Calculated properties

Q: What does DFT-PBEsol give for Mn2CoPdNi2 [P4/mmm, No. 123] (at 4 GPa)?
A: The density of states within about 0.2 eV of the Fermi energy is 1.099 states/eV per atom, the near-E_F spin polarization is -63.29 % and the largest local magnetic moment (spin contribution) is 3.479 μ_B.

Q: What does mBEEF give for Co3Ru [P-6m2]?
A: The density of states within about 0.2 eV of the Fermi energy is 0.955 states/eV per atom, the mean Fermi velocity ⟨v_F⟩ is 3.311 10⁵ m/s, the near-E_F spin polarization is -28.01 % and the largest local magnetic moment (spin contribution) is 1.857 μ_B.

Task: estimate the SCAN+rVV10 result for Hf6VSb2 [P-62m, No. 189].
Answer: density of states within about 0.2 eV of the Fermi energy 0.757 states/eV per atom

Task: estimate the DFT (r2SCAN) result for Ta3Cr2Mo4 [P-3m1, No. 164] (+2.25% uniaxial strain along [1-100], other dimensions held).
Answer: density of states within about 0.2 eV of the Fermi energy 0.566 states/eV per atom, strain energy E_s 8.305 meV atom⁻¹ and uniaxial stress (+ tensile, − compressive) 7.375 GPa

Q: What does DFT (r2SCAN) give for YWF6 [Fm-3m] (+1% biaxial strain in the (001) plane, other dimensions held)?
A: The density of states within about 0.2 eV of the Fermi energy is 1.740 states/eV per atom, the strain energy E_s is 2.478 meV atom⁻¹ and the direction-averaged in-plane stress σ_ip (positive for tension) is 2.429 GPa.

Task: estimate the DFT (r2SCAN) result for LaRu2Ga [Cmcm, No. 63].
Answer: density of states within about 0.2 eV of the Fermi energy 0.755 states/eV per atom

Q: What does EV93 give for Nb3Co3Pt2 [Pmm2, No. 25]?
A: The density of states within about 0.2 eV of the Fermi energy is 0.943 states/eV per atom, the near-E_F spin polarization is -15.49 % and the largest local magnetic moment (spin contribution) is 1.630 μ_B.

Task: estimate the MS0 result for Sn4CdTe5 [I4, No. 79].
Answer: density of states within about 0.2 eV of the Fermi energy 0.123 states/eV per atom

Q: What does vdW-DF3-opt2 give for MoVGaC [P-3m1, No. 164]?
A: The density of states within about 0.2 eV of the Fermi energy is 0.526 states/eV per atom.

Q: What does TPSS give for PdCu4Ag [F-43m]?
A: The density of states within about 0.2 eV of the Fermi energy is 0.399 states/eV per atom.

Task: estimate the DFT-PBEsol result for W2Co3Ag3 [Amm2, No. 38] (at 5 GPa).
Answer: density of states within about 0.2 eV of the Fermi energy 0.994 states/eV per atom

Task: estimate the DFT (r2SCAN) result for InCrFBrCl [Pmm2, No. 25] (spins alternating (001) planes).
Answer: density of states within about 0.2 eV of the Fermi energy 0.094 states/eV per atom, largest local magnetic moment (spin contribution) 3.729 μ_B and E − E(FM start) 40.88 meV per Cr atom